Calculated properties

lone Pd ad-atom on Al(100) by transition-state theory on RPBE with r²SCAN+rVV10's prefactor (remark: the same calculation in r2SCAN+rVV10 missed its lab check on barriers; the adatom is partly embedded, or the surface buckles under it) -> single-path hopping rate in the most favorable direction at 25 °C 2.3e-07 s⁻¹, single-path hopping rate in the most favorable direction at 100 °C 0.0018 s⁻¹, single-path hopping rate in the most favorable direction at 250 °C 49 s⁻¹, single-path hopping rate in the most favorable direction at 400 °C 14000 s⁻¹
third transition state in the aqueous cleavage of the Si-O bond of SiF3-OGa(OH)2(H2O) (a cluster model of a silicate of Ga) by acid hydrolysis with H3O⁺, 3 further explicit waters, etchant at 1 mol/L, associative path; at this point: 2 H transfers by ωB97M-V/SMD//B3LYP-D4 -> WBI(Si–O_leaving) 0.70, IAO-derived charge of the silicon center 1.99 e, IAO partial charge of the leaving oxygen atom -0.95 e
alpha-alumina (space group R-3c, #167), Cr at the Al position (Cr(Al)), charge -1, spin 2, about C1 symmetry, nucleus: O with 3 Al at 1.80 to 1.91 Å and 1 Cr at 2.02 Å, 2.02 Å from the atom with the most spin by r²SCAN on HSE06 geometries -> oxygen-17 quadrupole coupling constant (QCC) 2.09 MHz, atomic spin population (Voronoi partitioning) 0.067 electrons
Co occupying the Ni sublattice at the Σ9 (221)[1-10] symmetric tilt boundary of CsCl-structured NiAl, solute coverage 1.35 atoms/nm² by LDA + Landauer transport (remark: the same calculation in r2SCAN missed its lab check on pure metals' clean boundaries; a lower structure may exist; the solute hardly binds there; the solute's site lies off the boundary plane; what a magnetic solute adds depends strongly on the functional; the functionals differ on the solute's moment; may not be converged; its magnetic state is unsure) -> added area-specific resistance vs. the undoped boundary 0 fΩ m², AR 1.04 fΩ m², R̄ 52.6 %, Landauer conductance per unit area 0.5048 ×10¹⁵ S/m²
Cu2 on θ-TaN(0001) terminated by a full NH layer in place of the next N, most stable of the structures adsorbed flat by DFT-PBEsol (remark: an idealized termination) -> d_min(Cu-Cu) in the cluster 2.48 Å, shortest distance to a surface N atom 1.89 Å, Σq_Bader over the cluster atoms 0.90 e, net spin magnetization of the cluster by Hirshfeld partitioning 0.0 μB, E_adh, frozen free-cluster reference (positive = bound) 2.02 eV
elementary reaction cyclo[CH2CH2CH2CH2CH]_ads → cyclo[CH2CH2CH2CHCH]_ads + H_ads over Mo/Si-terminated tetragonal-phase MoSi2(110) by harmonic transition-state theory on RPBE//rev-vdW-DF2 (remark: only an estimate, as no saddle converged) -> log10 of the forward rate constant in s⁻¹ at 200 °C 6.8, log10 of the forward rate constant in s⁻¹ at 300 °C 7.9, log10 of the forward rate constant in s⁻¹ at 400 °C 8.6, log10 of the site-normalized backward rate constant in s⁻¹ at unit coverages, 300 °C 9.7
freestanding Hf0.5Zr0.5O2 membrane with (-111) faces and 6 cation layers, derived from the monoclinic P21/c polymorph, Hf and Zr in alternate planes, bare, doped with 1 Ce for Hf per 44 Å² cell, dopants in the middle layers by r²SCAN+rVV10 (remark: not checked against measurements) -> average bond-vector change from doping in the 1-from-surface cation layer, both-face mean 0.01 Å, average bond-vector change from doping in the 2-from-surface cation layer, both-face mean 0.02 Å, average bond-vector change from doping in the 3-from-surface cation layer, both-face mean 0.07 Å
Rh diffusion in bulk hcp Ru by RPBE (remark: the same calculation in r2SCAN missed its lab check) -> excess energy of Rh on a substitutional site over the most favorable Rh configuration there 0.00 eV, relative energy of the substitutional Rh–vacancy pair on Ru sites, referenced to the most stable Rh state there 2.59 eV